First-principles data

Compound	Space group	experiment	Functional	Remark	Result
δ-AuSn	-	a = 4.31, c = 5.5 Å (NiAs type, composition may deviate from nominal), density = 11700 kg/m³ (δ)	r2SCAN	-	lattice parameter a 4.358 Å; lattice constant c 5.582 Å; density ρ 11.42 g/cm³; mean NN distance 2.834 Å
SrInAlTeSe3	Aem2, No. 39	-	PBEsol	-	average volume per atom 29.3 Å3/atom
Hf2Mo	Cmcm, No. 63	-	HSE06	without LO-TO splitting	highest phonon wavenumber at q = 0 (without LO–TO splitting) 209 1/cm
ZrPt2Se6	P-3m1, No. 164	-	r2SCAN+D3(BJ)	-	average volume per atom 22.5 Å3/atom